First-principles data

According to r2SCAN+rVV10, Y2SnTe (I4_1/amd, no. 141) has a density of 5.94 g/cm³, an energy above competing phases of -7 meV/atom, a cohesive energy of 4.96 eV/atom and a states at Fermi level of 0.15 per eV per atom.
According to r2SCAN+rVV10, CaZrN2 (R-3m, no. 166) has a density of 5.02 g/cm³, an energy above competing phases of -161 meV/atom and a cohesive energy of 6.28 eV/atom.
According to r2SCAN, YHTe (P-6m2, no. 187) has a density of 6.14 g/cm³, an energy above competing phases of -79 meV/atom and a cohesive energy of 4.25 eV/atom.
According to r2SCAN+rVV10, BiPt2Te3 (P-3m1) has a density of 10.71 g/cm³, an energy above competing phases of 4 meV/atom, a cohesive energy of 4.11 eV/atom and a states at Fermi level of 0.40 per eV per atom.
According to r2SCAN+rVV10, Sc5Se2 (C2/c) has a density of 4.16 g/cm³, an energy above competing phases of 77 meV/atom, a cohesive energy of 4.77 eV/atom and a states at Fermi level of 0.93 per eV per atom.
Experiment gives C (Immm) a density of 2.25 g/cm³ (3D-polymerized body-centred orthorhombic, phase C, polycrystal, quenched from 13 GPa, 670 K, direct density measurement). Experiment gives C (diamond, Fd-3m) a cohesive energy of 170 kcal/mol (approximate). At the r2SCAN+rVV10 level, C (Immm) shows a density of 1.95 g/cm³, an energy above competing phases of 426 meV/atom and a cohesive energy of 7.28 eV/atom.
At the r2SCAN+D4 level, La4P2I3 (P-3m1, no. 164) shows a density of 5.47 g/cm³, an energy above competing phases of 8 meV/atom and a states at Fermi level of 0.38 per eV per atom.
According to r2SCAN, Ta2SiAs3 (P-4m2) has a density of 10.16 g/cm³, an energy above competing phases of 141 meV/atom, a cohesive energy of 5.27 eV/atom and a states at Fermi level of 0.20 per eV per atom.
According to r2SCAN, HfNb3 (Immm, no. 71) has a density of 10.01 g/cm³, an energy above competing phases of 45 meV/atom, a cohesive energy of 6.37 eV/atom and a states at Fermi level of 1.42 per eV per atom.
At the r2SCAN level, MoCuGe24Si32P6 (P1, no. 1) shows a density of 3.72 g/cm³, an energy above competing phases of 111 meV/atom, a cohesive energy of 4.21 eV/atom and a states at Fermi level of 0.00 per eV per atom.
According to r2SCAN, MnFe5Co6 (Immm, no. 71) has a density of 8.27 g/cm³, an energy above competing phases of -5 meV/atom, a cohesive energy of 4.81 eV/atom and a states at Fermi level of 0.18 per eV per atom.
According to r2SCAN, Ba3V4O13 (C2/c) has a density of 4.05 g/cm³, an energy above competing phases of 2 meV/atom and a cohesive energy of 6.04 eV/atom.
At the r2SCAN level, TlNi3Se3 (R-3) shows a density of 6.98 g/cm³, an energy above competing phases of 46 meV/atom, a cohesive energy of 3.67 eV/atom and a states at Fermi level of 0.57 per eV per atom.
At the r2SCAN+rVV10 level, TeSe5 (C2, no. 5) shows a density of 5.18 g/cm³, an energy above competing phases of 1 meV/atom and a cohesive energy of 2.67 eV/atom.
At the r2SCAN level, Al2Ge2O7 (C2/c, no. 15) shows a density of 4.10 g/cm³, an energy above competing phases of 28 meV/atom and a cohesive energy of 5.64 eV/atom.
At the r2SCAN level, defect pyrochlore PbTcO3 shows a density of 8.41 g/cm³, an energy above competing phases of 34 meV/atom, a cohesive energy of 4.98 eV/atom and a states at Fermi level of 0.20 per eV per atom.
According to r2SCAN+rVV10, Ho2Th (R-3m, no. 166) has a density of 10.16 g/cm³, an energy above competing phases of -6 meV/atom and a states at Fermi level of 1.03 per eV per atom.
According to r2SCAN+rVV10, ZnXe7I8F56 (C2/m, no. 12) has a density of 4.35 g/cm³, an energy above competing phases of 26 meV/atom and a cohesive energy of 2.32 eV/atom.
At the r2SCAN level, Nb2Pt3 (Immm, no. 71) shows a density of 15.95 g/cm³, an energy above competing phases of 21 meV/atom, a cohesive energy of 6.71 eV/atom and a states at Fermi level of 0.56 per eV per atom.
Measurements on Ta3Ge (Fe3P type, I-4) find a density of 14.83 g/cm³ (X-ray density, X-ray powder diffraction). At the LDA level, Ti3P-type Ta3Ge shows a density of 15.41 g/cm³, an energy above competing phases of -24 meV/atom and a states at Fermi level of 0.53 per eV per atom.
According to r2SCAN, UIr3 (Pm-3m) has a density of 20.68 g/cm³, an energy above competing phases of -110 meV/atom, a cohesive energy of 7.38 eV/atom and a states at Fermi level of 0.97 per eV per atom.
According to r2SCAN+rVV10, Ti2V2C3 (R-3m, no. 166) has a density of 5.33 g/cm³, an energy above competing phases of 12 meV/atom, a cohesive energy of 6.94 eV/atom and a states at Fermi level of 0.27 per eV per atom.
At the HSEsol level, Ag8MnAl7Te16 (I-4, no. 82) shows a density of 5.47 g/cm³ and an energy above competing phases of 20 meV/atom.
When BiNbO4 (phase not stated) is measured, the density is 7.297 g/cm³ (from XRD lattice parameters). At the r2SCAN+rVV10 level, BiNbO4 (I41/a) shows a density of 7.66 g/cm³ and a cohesive energy of 5.79 eV/atom.
At the r2SCAN level, As5Se8 (F-43m, no. 216) shows a density of 4.87 g/cm³, an energy above competing phases of 101 meV/atom, a cohesive energy of 2.69 eV/atom and a states at Fermi level of 0.28 per eV per atom.
At the r2SCAN level, Ca2LaTaO6 (P2_1, no. 4) shows a density of 6.04 g/cm³, an energy above competing phases of -17 meV/atom and a cohesive energy of 6.75 eV/atom.
At the HSE06 level, Y2SiTe (R-3m, no. 166) shows a density of 5.07 g/cm³ and an energy above competing phases of 16 meV/atom.
At the BEEF-vdW level, Ti3Pd12Cd (P4/mmm, no. 123) shows a density of 10.07 g/cm³ and a states at Fermi level of 0.36 per eV per atom.
At the r2SCAN level, Bi14CrO24 (P1) shows a density of 8.53 g/cm³, an energy above competing phases of -2 meV/atom and a cohesive energy of 4.03 eV/atom.
At the r2SCAN+rVV10 level, Y6UO12 (R-3, no. 148) shows a density of 6.03 g/cm³, an energy above competing phases of -19 meV/atom and a cohesive energy of 7.37 eV/atom.
At the r2SCAN level, Ca3Ni2Ge7 (Cmmm, no. 65) shows a density of 5.48 g/cm³, an energy above competing phases of 71 meV/atom, a cohesive energy of 4.01 eV/atom and a states at Fermi level of 0.45 per eV per atom.
At the r2SCAN+U level, Mg2ZnO3 (P-3m1, no. 164) shows a density of 4.75 g/cm³ and an energy above competing phases of 34 meV/atom.